Calculated properties

α-Al2O3 in R-3c, As on Al's site, charge -3, spin 1/2, about C1 symmetry, nucleus: O with 3 Al at 1.77 to 1.91 Å and 1 As at 2.01 Å, 2.01 Å from the atom with the most spin
functional: HSE06
remark: this charge is never the stable one
isotropic ¹⁷O hyperfine coupling a: -26.5 MHz
axial ¹⁷O hyperfine coupling b (A∥ = a + 2b): -7.91 MHz
quadrupole coupling eQVzz/h of ¹⁷O: -1.84 MHz
field-gradient asymmetry η: 0.05
net spin on the atom (in its Voronoi cell): 0.054 electrons
net s spin on the atom (in its PAW sphere): 0.003 electrons

SiF$_2$ adsorbate on non-crystalline SiO$_2$ with an areal density of 4.1 OH groups per nm², associative (non-dissociative) adsorption at 0.69 nm⁻²
functional: r2SCAN+rVV10
remark: this method missed its lab check; one small patch, and a learned potential made the glass; the surface is metastable, as it has a lower form; at best metastable, as a reacted form is lower in r2SCAN+rVV10
adsorption energy (negative if bound): -0.87 eV

free-standing HfO$_2$(111) (rhombohedral R3 parent phase, thickness of 5 cation layers), indexed on a 5.1 × 5.1 × 5.1 Å cell, with 2 H2O taken up on each face per 44 Å² cell, faces named by its polarization as cut
functional: one-shot HSE06 on r2SCAN+rVV10 orbitals and geometries
remark: not checked against measurements
energy of the crystal that it was cut from relative to the bulk monoclinic (P21/c) phase: 211.0 meV per cation

the reaction CoCl2* → CoCl* + Cl* on Si-terminated CoSi2(111)
functional: rev-vdW-DF2
remark: this method puts whole depositions too far uphill
reaction energy (each species adsorbed separately): -0.06 eV

the 180° domain wall on (10-10) in wurtzite MgTe, the zigzag inversion boundary IDB*, at -3% biaxial strain across the polar axis
functional: r2SCAN+rVV10
remark: this method missed its lab check
expansion across the wall: 7 pm

SiFClI⁻ formation by electron attachment to gas-phase SiHFClI with loss of a neutral hydrogen atom
functional: CCSD(T)//ωB97X-D3(BJ)
remark: not checked against measurements
thermochemical threshold energy at 0 K: 0.91 eV

gas-phase reaction RuCl3 + H2 → RuHCl2 + HCl
functional: transition-state theory on CCSD(T)//PBE0-D3(BJ)
remark: not checked against measurements; the program warned about an electronic state; oxidative addition wasn't searched
log10 of the rate per molecule in s⁻¹ under 100 Pa of the co-reactant (200 °C): 0.7
log10 of the rate per molecule in s⁻¹ under 100 Pa of the co-reactant (300 °C): 1.3
log10 of the rate per molecule in s⁻¹ under 100 Pa of the co-reactant (400 °C): 1.8

BH$_2$Cl adsorbate on Co(0001)
functional: optB88-vdW//rev-vdW-DF2
remark: the same calculation in rev-vdW-DF2 missed its lab check on binding energies
harmonic free energy of adsorption at 10 Pa (200 °C): -0.62 eV
harmonic free energy of adsorption at 10 Pa (300 °C): -0.36 eV
harmonic free energy of adsorption at 10 Pa (400 °C): -0.10 eV

amorphous InGaZnO4 of low density (4.75 g/cm³), 96 O atoms, defect-free, quenched sample 4
functional: r2SCAN with semicore states
remark: such values missed their lab check; a learned potential made the glass
mean size of the quadrupole coupling C_Q of ¹⁷O (over all): 4.33 MHz
mean size of the quadrupole coupling C_Q of ¹⁷O (over the 73 bonded to 3 metals): 4.84 MHz
mean size of the quadrupole coupling C_Q of ¹⁷O (over the 22 bonded to 4 metals): 2.55 MHz

wurtzite GaN with Y on 8.33% of the cation sites, (0001) film at 0% biaxial strain, one quasi-random Ga44Y4N48 cell
functional: r2SCAN+rVV10
remark: not checked against measurements
lattice constant a: 3.232 Å
lattice constant c: 5.211 Å

Nb$_2$AlC MAX phase
functional: r2SCAN+SOC
remark: not checked against measurements
ballistic conductance per area (across the (0001) plane): 0.249 ×10¹⁵ S/m²
ballistic conductance per area (across the (10-10) plane): 0.663 ×10¹⁵ S/m²
ballistic conductance per area (across the (11-20) plane): 0.673 ×10¹⁵ S/m²
ballistic conductance per area (across the (10-11) plane): 0.655 ×10¹⁵ S/m²
ballistic conductance per area (mean over all planes): 0.561 ×10¹⁵ S/m²

4H-silicon carbide, As dopant on a Si site paired with interstitial H, 4H polytype, charge 0, Cs symmetry, local vibrational mode: the highest of 3
functional: HSE06 at r2SCAN's lattice
harmonic wavenumber: 1506 cm-1

*SiCl$_2$ → *SiCl + *Cl on the Ni/Si-terminated NiSi(111) facet
functional: rev-vdW-DF2
Cl-Si distance in the transition state (breaking bond): 2.42 Å
magnitude of the transition state's imaginary frequency (rigid slab): 29 cm-1
net Bader charge on the adsorbate in the transition state: -0.38 e
zero-point correction to the forward barrier: -0.02 eV

titanium disilicide in Fddd, Ti-on-Si antisite, axes labelled so that c > b > a
functional: PBEsol + dilute-defect thermodynamics
remark: not checked against measurements
effective formation energy at low temperature (stoichiometric crystal): 2.48 eV

subsurface carbon occupying an interstitial position in Ru(0001), C coverage of 1.7 atoms/nm², most favorable site at most 2.15 Å beneath the surface
functional: RPBE on rescaled rev-vdW-DF2 geometries
remark: the same calculation in rev-vdW-DF2 missed its lab check on pure metals
absorption energy (C taken from gaseous CH4 minus 2 H2, negative if exothermic): 2.64 eV
energy relative to C on the surface: 1.21 eV

free-standing (100)-oriented anatase TiO$_2$ film (I41/amd, 8 cation layers thick), 2×1 surface unit cell, area 72 Å², HF adsorbed on both sides, 7 on each
functional: one-shot HSE06 on r2SCAN+rVV10 orbitals and geometries
remark: not checked against measurements; some molecules are loosely bound and turn easily; sensitive to the arrangement of H
change in ionisation energy from the bare film (from the bulk band edge, mean of both faces): 1.07 eV

H-covered Ge(001)-2×1, reaction H* + H* → H2(g) (recombinative desorption; both atoms leave one Ge atom) with both atoms from the first of two neighbouring top atoms that aren't dimerised (GeH-H and SnH-H), 2.56 nm² cell
functional: ωB97M-V//r2SCAN+rVV10
remark: not checked against measurements; includes a rearrangement after desorption
desorption energy of the gaseous product: -0.17 eV

2H-MoS2 (P63/mmc) with Nb on 4.17% of the Mo sites (7.7×10²⁰ cm⁻³), bulk layered crystal, periodic array of neutral dopants, at the undoped r2SCAN+rVV10 lattice
functional: r2SCAN+rVV10
remark: not checked against measurements
mean linear lattice strain if the cell were freed: -0.057 %
lattice strain along c if the cell were freed: -0.845 %
lattice strain perpendicular to c if the cell were freed: 0.338 %
linear lattice strain per dopant density: -0.74 Å³
calculated change in the band gap from the dopants' lattice strain alone: -0.051 eV

gas-phase reaction YPhCl2 → YCl2 + Ph
functional: a collision-limit estimate on r2SCAN-D4//PBE0-D3(BJ)
remark: not checked against measurements
log10 of an upper bound on the high-pressure rate constant in s⁻¹ (200 °C): -16.2
log10 of an upper bound on the high-pressure rate constant in s⁻¹ (300 °C): -10.1
log10 of an upper bound on the high-pressure rate constant in s⁻¹ (400 °C): -5.9

polar dissociation of an isolated SiH$_2$BrI molecule to SiHBrI⁺ and H⁻ by electron impact
functional: B2GP-PLYP-D3(BJ)//ωB97X-D3(BJ)
remark: not checked against measurements
thermochemical threshold energy at 0 K: 10.57 eV

the aqueous oxidation of the Si-Si bond of SiH2(OH)-SiH2PH2 (a cluster model of phosphorus-doped silicon) by H2O2, 3 further explicit waters, etchant at 1 mol/L, multistep oxidation
functional: ωB97M-V/C-PCM//B3LYP-D4
remark: this method missed its lab check; in ωB97M-V/SMD it lies below a neighboring minimum, so is no barrier from that side
Gibbs energy of the first transition state relative to the separated reactants (Si-O forms and H transfer, 25 °C): 76.1 kJ/mol

gas-phase dissociative electron attachment e⁻ + Hthd → (CH3)3CCCHC(O)C(CH3)3⁻ + OH, parent molecule: 2,2,6,6-tetramethyl-3,5-heptanedione (enol)
functional: PBE0-D3(BJ)//ωB97X-D3(BJ)
remark: not checked against measurements
thermochemical threshold energy at 0 K: 3.77 eV

clean TiN(100), reaction [C2H3O2]* + MoF6 → F* + [C2H3O2]MoF5* at a full inhibitor layer of acetic acid (bound by AcOH → C2H3O2* + ½ H2; 5.6 per nm²), 1.78 nm² surface unit cell, gas-phase pressure of 10 Pa
functional: transition-state theory on rev-vdW-DF2//r2SCAN+rVV10
remark: not checked against measurements; each molecule is taken to wait as the bound ion; from a constrained structure, not a true saddle; its electronic state is in doubt; the adsorbed precursor is ionized, so this holds only at about one per cell; with estimated vibrations
log10 of the rate constant of the reaction from the adsorbed state in s⁻¹ (400 °C): 4.2

SiH3I adsorbed on Si-terminated MnP-type RhSi(011) (axes b < a < c)
functional: rev-vdW-DF2
remark: a pose with a barely broken bond is lower; some starts fell apart, so it may be short-lived
shortest bond from adsorbate Si to surface Rh: 2.31 Å
shortest bond from adsorbate Si to surface Si: 2.62 Å
shortest bond from adsorbate H to surface Si: 1.75 Å
shortest bond from adsorbate H to surface Rh: 1.69 Å
longest Si-H bond length within the adsorbate: 1.78 Å
Si-I bond length within the adsorbate: 2.50 Å

perovskite SrTiO3 with 4 Ba for Sr in 8 formula units, one quasi-random cell, (001) film clamped to the lattice of SrMoO3, space group Cc
functional: r2SCAN+rVV10
remark: not checked against measurements; for one orientation of the dopants
effective coordination number of Ba: 11.9
largest displacement of Ba from its ideal site: 0.08 Å
mean bond length of Ti: 1.955 Å
shortest bond of Ti: 1.870 Å
effective coordination number of Ti: 5.6
largest displacement of Ti from its ideal site: 0.16 Å

gas-phase oxidative addition Ir(acac)(cod) + HCl → IrH(acac)(cod)Cl, acac: acetylacetonate, cod: 1,5-cyclooctadiene
functional: ωB97X-D3(BJ)
Hirshfeld charge on the Ir in the first reactant: 0.20 e
Cl-H distance (reacting bond in the second reactant): 1.28 Å
Cl-H Mayer bond order (reacting bond in the second reactant): 0.99
Hirshfeld charge on the Cl in the second reactant: -0.13 e

bare Al(111) surface, removal of one surface atom as Al(g), periodic surface cell, 0.83 nm² in area
functional: rev-vdW-DF2//r2SCAN+rVV10
remark: not checked against measurements; an upper bound
removal energy (at the easiest site found, with any ligands taken from the surface): 3.83 eV

aqueous conversion of [Sn(C6H5N3)(OH)(H2O)2]⁺ (seesaw, singlet, ligand bound by 1 ring N, protonated at ring N) to [Sn(C6H5N3)(OH)(H2O)3]⁺ (square pyramidal, singlet, ligand bound by 1 ring N, protonated at ring N), balanced by liquid water; ligand, in any protonation state: benzotriazole
functional: ωB97M-V/SMD//B3LYP-D4 with 12 explicit outer waters and a learned potential's vibrations
remark: not checked against measurements; unsure by about 10 kJ/mol
standard Gibbs energy change at 25 °C: 27.0 kJ/mol

amorphous silicon oxycarbide with 9% C and no H (modelled as Si42C10O64), one Ne atom, at one cell's bottleneck, in a ring of 10 Si, 1 C and 9 O atoms, centred 2.34 Å from the nearest atom of the undisturbed glass, closest contact Ne to O 2.43 Å, at the transition state
functional: r2SCAN+rVV10
remark: the glass is a bond-switching model
Bader charge of Ne: -0.02 e
largest displacement of an atom of the glass: 0.10 Å
strain energy of the glass: 0.04 eV

β-Si3N4(0001) with 6.0 F and 6.0 NH per nm², surface F atom (bonded to Si, and to Al of the adsorbate; 0.1 Å below the adsorbate-free surface's top heavy atom) beside reacted AlMe2(OiPr) (split into C4H10AlFO (with F from the slab, on F) and CH3 (on Si)), coverage 0.67 per nm²
functional: PBEsol ΔSCF on r2SCAN+rVV10 geometries
remark: its lab check passed, but had no case like this; other products may be lower
core-level F 1s binding energy (from the vacuum level of the adsorbate-free surface, calibrated to one measured line): 693.04 eV

silicon at a Σ3 (112)[1$\bar{1}$0] symmetrical tilt grain boundary in face-centered cubic rhodium, replacing Rh, 5.65 solute atoms per nm²
functional: LAK + Landauer transport
remark: the same calculation in r2SCAN missed its lab check on pure metals' clean boundaries; the solute changed the boundary's structure; may not be converged
specific resistance added to the clean boundary's: 0.23 fΩ m²
specific resistance: 0.577 fΩ m²
mean electron reflection probability: 57.4 %
Landauer conductance per area: 0.9942 ×10¹⁵ S/m²

substitutional defect Cl_Se in an unsupported 1T-SnSe$_2$ sheet one monolayer thick
functional: HSE06
remark: depends on the cell's size; not checked against measurements
formation energy when neutral (from Cl2 gas and solid Se): -0.50 eV